First-principles data

r²SCAN+U run on nickel chromium oxide (NiCrO4) in Cmcm, #63 finished: largest atomic moment = 1.67 μB, magnetisation = 0.00 T, lead of parallel spins over the best other order = -6 meV per magnetic atom
r2SCAN run on intermetallic CoNi4Pt in Cmmm, #65 finished: largest atomic moment = 2.07 μB, magnetisation = 0.93 T, size of the spin polarisation at Fermi level = 65 %, lead of parallel spins over the best other order = 44 meV per magnetic atom
r2SCAN run on Cu2MoO6 in P-1 finished: largest atomic moment = 0.65 μB, magnetisation = 0.00 T, lead of parallel spins over the best other order = -15 meV per magnetic atom
r2SCAN run on MgTi2Se4 in Fd-3m finished: largest atomic moment = 0.87 μB, magnetisation = 0.14 T, size of the spin polarisation at Fermi level = 100 %, lead of parallel spins over the best other order = 19 meV per magnetic atom
r²SCAN+U+rVV10 run on iron zirconium fluoride (FeZrF7) in Fddd, #70 finished: largest atomic moment = 4.07 μB, magnetisation = 0.00 T, lead of parallel spins over the best other order = -2 meV per magnetic atom
r2SCAN run on intermetallic NbMnFeAl in F-43m, #216 finished: largest atomic moment = 3.42 μB, magnetisation = 1.00 T, size of the spin polarisation at Fermi level = 39 %, lead of parallel spins over the best other order = 87 meV per magnetic atom
r2SCAN run on iron beryllium silicide (FeBe2Si) in Fm-3m, #225 finished: largest atomic moment = 1.59 μB, magnetisation = 0.00 T, size of the spin polarisation at Fermi level = 0.00 %, lead of parallel spins over the best other order = -127.8 meV per magnetic atom
r²SCAN+U+rVV10 run on chromium rhenium fluoride (CrReF7) in P21, #4 (remark: the magnetic order is undecided) finished: largest atomic moment = 2.83 μB, magnetisation = 0.29 T, size of the spin polarisation at Fermi level = 100 %, lead of parallel spins over the best other order = -49.1 meV per magnetic atom
r2SCAN run on cesium europium oxide (Cs2EuO2) in P-1, #2 (remark: the magnetic order is undecided) finished: largest atomic moment = 6.20 μB, magnetisation = 0.42 T, size of the spin polarisation at Fermi level = 83 %, lead of parallel spins over the best other order = 1 meV per magnetic atom
r²SCAN+U run on manganese iron oxide (Mn4Fe6O15) in C2/c, #15 finished: largest atomic moment = 3.88 μB, magnetisation = 0.00 T, lead of parallel spins over the best other order = -163 meV per magnetic atom
r2SCAN run on Sn2TcO6 in Pbcn finished: largest atomic moment = 1.70 μB, magnetisation = 0.00 T, lead of parallel spins over the best other order = -16 meV per magnetic atom
r2SCAN run on gadolinium oxide (GdO) in P4/mmm, #123 (remark: the magnetic order is undecided) finished: largest atomic moment = 8.03 μB, magnetisation = 1.11 T, size of the spin polarisation at Fermi level = 19 %, lead of parallel spins over the best other order = -2.8 meV per magnetic atom
r²SCAN+U run on AgCuMn2Cr2O8 in Imm2, #44 finished: largest atomic moment = 2.93 μB, magnetisation = 0.92 T, lead of parallel spins over the best other order = 12 meV per magnetic atom
r2SCAN run on MnPdGe2 in P21/m (remark: the magnetic order is undecided) finished: largest atomic moment = 3.33 μB, magnetisation = 0.53 T, size of the spin polarisation at Fermi level = 4 %, lead of parallel spins over the best other order = 0.0 meV per magnetic atom
PBEsol run on MnTiN in P4/mmm finished: largest atomic moment = 1.70 μB, magnetisation = 0.15 T, size of the spin polarisation at Fermi level = 69 %, lead of parallel spins over the best other order = 5 meV per magnetic atom
r2SCAN run on intermetallic Mn2Cu3Ga in P-3m1, #164 finished: largest atomic moment = 3.86 μB, magnetisation = 0.00 T, size of the spin polarisation at Fermi level = 0.00 %, lead of parallel spins over the best other order = -22 meV per magnetic atom